DFT results

At the r2SCAN meta-GGA level, a (010) slab of Ni5Si [Cmmm, No. 65] (10.2 Å film) (remark: doubtful) shows a spin polarization ratio near the Fermi energy of -48.00 %.

At the r2SCAN+rVV10 level, a neutral Co-on-Zn antisite (next to 8 Ti and 6 Zn) in Ti4CoZn3 [P4/mmm] (32-atom cell) (remark: doubtful) shows a spin polarization ratio near the Fermi energy of 37.00 %.

At the r2SCAN+rVV10 level, Cr substituting for W (site 2 of 2) in NbW2SnS8 [P3m1] (1 in 6) shows a spin polarization ratio near the Fermi energy of -29.48 % and a largest single-site spin moment (m_max) of 1.744 μB.

At the HISS level, a sheet of MnCo2Se6 [C2/m, No. 12] (1 layer) (remark: doubtful: the cells may be in different spin or electronic states, so their differences needn't come from the stated change) shows a spin polarization ratio near the Fermi energy of -20.38 %.

According to r2SCAN meta-GGA, a substitutional antimony impurity at the indium site in Ni3In [Pm-3m, No. 221] (1 in 8) (remark: doubtful: the average over energy may be far from the value at the Fermi level itself, and can even change the other way) has a spin polarization ratio near the Fermi energy of -46.89 %.

At the LAK level, ZrNbMn4 [P-3m1, No. 164] shows a spin polarization ratio near the Fermi energy of -15.15 % and a largest single-site spin moment (m_max) of 3.482 μB.

At the GAM level, a (11-20) slab of RuNi2Cu [R3m, No. 160] (3.8 Å film) shows a spin polarization ratio near the Fermi energy of -56.98 % and a largest single-site spin moment (m_max) of 1.678 μB.

At the HSE06 hybrid DFT level, a (001) film of MnNi2 (about 11 Å thick ({100} on the underlying cubic axes), with Co for the outermost Mn) shows a spin polarization ratio near the Fermi energy of 1.60 % and a largest single-site spin moment (m_max) of 3.879 μB.

At the HSE06 hybrid DFT level, a substitutional hafnium impurity at the scandium site (site 1 of 3) in Sc3MnS6 [R3, No. 146] (1 in 9) shows a spin polarization ratio near the Fermi energy of 97.18 %, a total spin magnetic moment of the cell of 13 μB and a largest single-site spin moment (m_max) of 4.465 μB.

According to r2SCAN meta-GGA, a (100) slab of MnPdP [P4/nmm, No. 129] (3.6 Å film) has a spin polarization ratio near the Fermi energy of 28.45 % and a largest single-site spin moment (m_max) of 3.957 μB.

Measurements on KFeF3 (Pm-3m) find an ordered moment of 4.4 μB (perovskite, for Fe, neutron diffraction). At the r2SCAN meta-GGA level, cubic perovskite KFeF3 shows a spin polarization ratio near the Fermi energy of -100 % and a largest single-site spin moment (m_max) of 3.598 μB.

According to GGA-PBEsol, a (010) slab of CoCu2Al [C2/m, No. 12] (5.4 Å film) (remark: doubtful) has a spin polarization ratio near the Fermi energy of -36.46 %.

At the DFT-LDA level, a (010) slab of TiMn2Pt3 [Cmmm, No. 65] (5.9 Å film) (remark: not the ground state) shows a spin polarization ratio near the Fermi energy of -49.41 % and a largest single-site spin moment (m_max) of 4.281 μB.

At the HSE06 hybrid DFT level, a substitutional zinc impurity at the copper site in Ag3CuCo2Sn2 [R-3m, No. 166] (1 in 4) (remark: doubtful) shows a spin polarization ratio near the Fermi energy of -7.20 %, a total spin magnetic moment of the cell of 15.59 μB and a largest single-site spin moment (m_max) of 2.004 μB.

According to r2SCAN meta-GGA, a (100) slab of MnPdNiGa [I-4m2, No. 119] (3.8 Å film) (remark: doubtful) has a spin polarization ratio near the Fermi energy of 8.94 %.

At the r2SCAN+rVV10 level, a sheet of MnAlTe4 [P2/m, No. 10] (1 layer) shows a spin polarization ratio near the Fermi energy of 16.38 % and a largest single-site spin moment (m_max) of 3.408 μB.

At the r2SCAN meta-GGA level, VIrCoAl [F-43m, No. 216] (remark: doubtful: the average over energy may be far from the value at the Fermi level itself, and can even change the other way) shows a spin polarization ratio near the Fermi energy of 91.08 %.

According to HSE06 hybrid DFT, a substitutional manganese impurity at the copper site in Ru2NiCu [P4/mmm, No. 123] (1 in 9) has a spin polarization ratio near the Fermi energy of 18.13 % and a largest single-site spin moment (m_max) of 4.053 μB.

According to GGA-PBEsol, Heusler HfCo2Sn [Fm-3m, No. 225] (remark: doubtful) has a spin polarization ratio near the Fermi energy of -23.31 %.

According to GGA-PBEsol, a substitutional cobalt impurity at the platinum site (next to 6 Pt and 6 Rh) in Rh2Pt7 [P-31m, No. 162] (1 in 21) has a spin polarization ratio near the Fermi energy of -4.14 % and a largest single-site spin moment (m_max) of 2.131 μB.

According to GGA-PBEsol, a (10-10) film of Hf6AgSb2 (about 13 Å thick (on the ordered crystal's own axes), with Ti for the outermost Hf) has a spin polarization ratio near the Fermi energy of 11.67 %.

According to GGA-PBEsol, a (100) slab of NpRh2Ge2 [I4/mmm, No. 139] (4.0 Å film) has a spin polarization ratio near the Fermi energy of 74.13 %.

According to r2SCAN meta-GGA, Nb substituting for V in a sheet of VSe5 (1 in 6) has a spin polarization ratio near the Fermi energy of 15.49 %, a total spin magnetic moment of the cell of 4.088 μB and a largest single-site spin moment (m_max) of 1.307 μB.

At the r2SCAN meta-GGA level, a substitutional iron impurity at the vanadium site in HfTi3VN5 [R3m, No. 160] (1 in 4) shows a spin polarization ratio near the Fermi energy of 8.41 %.